bare (110) face of GaAs with +3.0% strain parallel to the surface, reaction AsH3(g) → AsH2* + H* (dissociative adsorption; AsH2 goes to the Ga atom and H to the As atom) at two bonded surface atoms (bare Ga and bare As), 1.44 nm² cell
functional: HSE06-D3(BJ)//r2SCAN+rVV10
remark: not checked against measurements
reactant adsorption energy (negative if bound): -0.84 eV
E_rxn (product vs. separated reactants): -0.99 eV

enolic hexafluoroacetylacetone on pristine MgO(100), coverage 0.71 per nm², reacted: split into C5HO2F6 (on Mg) and H (on O), 1 O-H bond opened
functional: rev-vdW-DF2//r2SCAN+rVV10
remark: not checked against measurements; other products may be lower
reaction energy for chemisorption from the gas, with reaction at the surface (negative = exothermic): -1.67 eV

the gas-phase oxidative addition Rh(CH2CHCH2)(CO)2 + HBr → RhH(CH2CHCH2)Br(CO)2
functional: transition-state theory with Eckart tunneling on ωB97M-V//ωB97X-D3(BJ)
remark: this method missed its lab check on rates; may be far slower at low pressure
log10 of the per-collision reaction probability at 100 °C in the high-pressure limit: -10.5
log10 of the per-collision reaction probability at 200 °C in the high-pressure limit: -9.2
log10 of the per-collision reaction probability at 300 °C in the high-pressure limit: -8.3
log10 of the per-collision reaction probability at 400 °C in the high-pressure limit: -7.7

A-La2O3, vacancy–Ge defect pair (v_La–Ge_La), charge -2, atom: O with 3 La at 2.28 to 2.30 Å, 2.5 Å from the defect
functional: PBEsol ΔSCF on r2SCAN geometries
remark: such values missed their lab check
O 1s core-level shift relative to the same site in the perfect crystal: -0.60 eV
O 1s core-level shift with respect to the site-averaged pristine bulk value: -0.47 eV

transition state of the gas-phase ligand exchange MoCp2Cl2 + AlH3 → MoHCpCl2 + AlH2Cp, triplet path, step 1 of 2
functional: ωB97X-D3(BJ)
scissile Mo–C bond distance: 2.30 Å
Mayer bond order (MBO) of the Mo–C bond cleaved during the reaction: 0.88
scissile Al–H bond distance: 1.67 Å
Mayer bond order (MBO) of the Al–H bond cleaved during the reaction: 0.43
d(Mo–H) for the bond formed by the reaction: 1.76 Å
molybdenum-hydrogen bond order from Mayer analysis for the bond that the reaction forms: 0.50

cubic Dy2O3 (No. 206), Fe in an interstitial position
functional: r2SCAN with HSE06 band edges
remark: a lower state may be missing; a charge may not be stable; the carriers may be the host's own
highest thermodynamically stable charge state: 5 e

the gas-phase ligand exchange PtH(CH3)(cod) + AlH3 → PtH2(cod) + AlH2(CH3), cod: 1,5-cyclooctadiene
functional: ωB97X-D3(BJ)
singlet TS entropy with respect to the isolated reactants (step 1 of 2, 298 K, 1 bar): -168.6 J/(mol K)
ZPE(TS) − ΣZPE(separated reactants) for step 1 of 2 on the singlet path: 9.4 kJ/mol

initially bare TiN(100) slab with O in place of N at 8.4 per nm², recoil ejection of TiO3 from the surface, kick along the outward normal to the group TiO3 as a whole with ligands that it shared with its neighbours, which has 2 Ti-N and 12 O-Ti bonds to the surface and whose Ti lies 0.36 Å below the highest atom, 0.71 nm² cell at 0 K
functional: r2SCAN
remark: not checked against measurements
energy required to fully detach neutral TiO3 without re-optimisation of either fragment: 20.97 eV

oxygen vacancy near the GeO2/Ge(001) interface, 5.1 Å into the amorphous GeO2 from interface 2, total charge 0, reaction: Ge-Ge + HF → Ge-F + H-Ge
functional: RPBE + transition-state theory with a kT/h prefactor
remark: one path at one site in one model; may include a change elsewhere in the stack; not checked against measurements
log10 k_f (k_f in s⁻¹, ZPE-corrected) at 125 °C: -0.9
log10 k_f (k_f in s⁻¹, ZPE-corrected) at 400 °C: 5.0
base-10 logarithm of the reverse rate constant (s⁻¹) including zero-point energy at 125 °C: -7.8
base-10 logarithm of the reverse rate constant (s⁻¹) including zero-point energy at 400 °C: 0.9

C-type Y2O3, O-site Cl, net spin 0 μB at charge +1 and 1 μB at charge 0
functional: DD-r2SCAN
E(0/1+) - E_VBM: 5.61 eV
E_CBM - E(0/1+): 1.21 eV

rhombohedral LiNbO3 (No. 161), LiNbO3-type structure, in biaxial tension in (11-20), equal strains in the plane, free along its normal
functional: r2SCAN
remark: not checked against measurements; in r2SCAN an instability sets in before the peak
ideal biaxial tensile strength σ_id (first peak in true stress): 13.5 GPa
biaxial engineering strain at peak stress: 13.3 %
ratio of theoretical strength to biaxial modulus (σ_th/M): 0.053

low-density amorphous InGaZnO4 (5.53 g/cm³), O atom (bonded to 2 In and 1 Zn; 3.62 Å from the defect) at an O vacancy (charge 0; the missing O was bonded to 2 In and 2 Ga; nearest metals Ga at 1.8 Å, In at 1.9 Å, Ga at 2.4 Å, In at 2.6 Å and Ga at 3.4 Å)
functional: r2SCAN
remark: not checked against measurements; a learned potential made the glass; with the core hole its sign may differ
initial-state O 1s core-level binding energy shift relative to the O average in the defect-free film: -0.49 eV
defect-induced initial-state shift in the O 1s binding energy of the same atom: -0.35 eV

bare (10-10) surface of GaN, ordered monolayer of the phosphonic acid C11H26NO3P (R-PO(OH)2 → RPO3H* + H*, R = 11-aminoundecyl, H* on a surface anion), 2.43 molecules per nm², 2 per cell
functional: BEEF-vdW on rev-vdW-DF2 geometries
remark: this kind of calculation missed its lab check; such changes were mostly too negative; protons moved, so the layer isn't quite the equation's product
work function change upon coating (vacuum level shift, no band bending): 0.68 eV

amorphous InGaZnO4 with an amorphous SiO2 overlayer, O atom (bonded to 2 Zn at 1.98 to 2.00 Å and 2 In at 2.19 Å; 2.7 Å from the defect's centre; 6.4 Å into the amorphous InGaZnO4 from the interface) at interstitial O (charge -2; 4.4 Å into the amorphous InGaZnO4 from the interface) in a stack
functional: r2SCAN ΔSCF on HSE06 geometries
remark: atoms' shifts narrowly missed their lab check; one small model of the interface; atoms move off their sites; not converged with the cell's size
O 1s CLS vs. mean BE inside defect-free a-InGaZnO4: -1.01 eV

the aqueous conversion of [Sr(C10H12N2O8)(H2O)3]²⁻ (tricapped trigonal prismatic, singlet, ligand bound by 2 amine N and 4 carboxyl O) to [Sr(C10H12N2O8)(H2O)]²⁻ (pentagonal bipyramidal, singlet, ligand bound by 2 amine N and 4 carboxyl O), balanced by liquid water; ligand, in any protonation state: ethylenediaminetetraacetate
functional: PBE0-D3(BJ)/SMD//B3LYP-D4 with no outer waters
remark: not checked against measurements
standard-state Gibbs free energy change (25 °C): -20.8 kJ/mol

Si3H8 adsorbed on Si-terminated tetragonal WSi2(112) precovered with 8.0 Cl per nm², 1.24 nm² cell
functional: rev-vdW-DF2
remark: the surface itself rearranges; the layer rearranges into a lower form than its reference; the layer has a lower arrangement that the search missed; may include a further rebuilding of the surface
longest silicon-hydrogen bond length in the adsorbate: 1.50 Å
Si–Si bond distance in the adsorbate: 2.35 Å

clean Ru(0001), C atom (bonded to H and 2 C, and to 3 Ru of the surface) of intact adsorbed HfCp2Me2, coverage 0.99 per nm²
functional: PBEsol ΔSCF on r2SCAN+rVV10 geometries
remark: not checked against measurements; partly dissociated, with a bond stretched by over 18%
core-level C 1s binding-energy shift (relative to C bonded to H, 2 C and Hf in gaseous HfCp2Me2, after adding the adsorbate-free surface's work function): -0.05 eV

zinc-blende GaP, O–N defect pair (O_P–N_P), charge 0, spin 1/2, about Cs symmetry, nucleus: P with 4 Ga at 2.36 Å, 6.02 Å from the atom with the most spin, mean of 2 alike
functional: r2SCAN on HSE06 geometries
spin-up minus spin-down electron count in the atom's Voronoi cell: 0.016 electrons

fluorinated (111) surface of cubic bixbyite In2O3, 3.4 F atoms/nm², ligand transfer F* + Al(CH3)3 → CH3* + AlF(CH3)2, which hands CH3 to a top In atom (originally bonded to 3 O and 3 F), 1.78 nm² cell
functional: RPBE//r2SCAN+rVV10
remark: not checked against measurements; the reagent may bind far more strongly at the surface's O
reactant adsorption energy before reaction (negative means binding): -0.25 eV

amorphous InGaZnO_x (In/Ga/Zn molar ratio 5/1/3), O atom (bonded to 4 In; to 3 In without the defect; 2.97 Å from the defect) at an O vacancy holding one H (charge -1; as H on metal; the missing O was bonded to 2 In and 2 Zn; nearest metals In at 1.7 Å, In at 2.0 Å, Zn at 2.3 Å, Zn at 2.9 Å and Ga at 3.6 Å)
functional: r2SCAN
remark: such values missed their lab check; a learned potential made the glass; it may ionize in a larger cell; metals trap two of the electrons, and in HSE06 such forms are almost never as stable as charge +1
¹⁷O C_Q: 1.67 MHz
EFG asymmetry parameter η: 0.61

PF* → F* + P* on Al-terminated Ni2Al3(10-11)
functional: harmonic transition-state theory on r2SCAN+rVV10//rev-vdW-DF2
remark: the same calculation in rev-vdW-DF2 missed its lab check on barriers
decadic logarithm of the forward rate coefficient in s⁻¹ at 200 °C: 7.8
decadic logarithm of the forward rate coefficient in s⁻¹ at 300 °C: 8.7
decadic logarithm of the forward rate coefficient in s⁻¹ at 400 °C: 9.3
log10 of the reverse rate constant in s⁻¹ at 300 °C, per site at unit coverages: -13.2

clean Cu(100), one impact of a neutral 25 eV Ar atom, incident along the normal, on a line that passes 0.95 Å from Cu at the top and 1.75 Å from Cu at the top, slab at 0 K, depths below the host's highest atom, negative above it
functional: r2SCAN molecular dynamics
remark: one trajectory, not a mean
E_k(projectile) at t = 1.2 fs: 25.03 eV
E_k(projectile) at t = 7.1 fs: 24.98 eV
E_k(projectile) at t = 13 fs: 24.78 eV
E_k(projectile) at t = 19 fs: 23.73 eV
E_k(projectile) at t = 25.3 fs: 17.79 eV
E_k(projectile) at t = 29.9 fs: 9.41 eV

aminated (001)-oriented monoclinic HfO2 with surface densities of 3.8 nm⁻² for bridging NH2 and 3.8 nm⁻² for bridging OH, O atom (bonded to H and C; donating an H bond to O) of intact adsorbed hexafluoroacetylacetone (enol), coverage 0.95 per nm²
functional: r2SCAN+rVV10
remark: the surface is metastable, as it has a lower form; at best metastable, as a reacted form is lower; a bond of the surface opens
bond length d(O-H): 1.00 Å
bond length d(O-C): 1.34 Å
length of the hydrogen bond donated to oxygen, measured between H and the acceptor: 1.67 Å
z − z(top heavy atom of the adsorbate-free surface): 2.5 Å

clean Ni(111), N atom (in C6H18N3Ti; bonded to 2 C and Ti, and to Ni of the surface) of the adsorbed product of the step Ti(NMe2)4 → Ti(NMe2)3* + NMe2*, coverage 1.20 per nm²
functional: PBEsol ΔSCF on r2SCAN+rVV10 geometries
remark: its lab check passed, but had no case like this; the product may have lower forms
BE(N 1s) relative to the Fermi edge with single-line experimental calibration: 398.47 eV